First-principles data

α-cristobalite SiO2(101) with 4.9 single silanols per nm², band of the O-C stretch of CH3 bonded to O (mixed with the Hf-O stretch of O bonded to C and Hf; the highest in wavenumber of 3 such; one mode per cell) at the reacting site before the step O-Hf(OMe)3* → O-HfH(OMe)2* + H2C=O (earlier: Hf(OMe)4 monomer binds at O-H and loses OMe as MeOH), 1.6 nm² cell by r²SCAN+rVV10 -> mean bond length ⟨r⟩ of the stretching bonds 1.398 Å, longitudinal Cartesian force constant between the bonded atoms 23.3 eV/Å², relative contribution of the named vibration to the band 76 %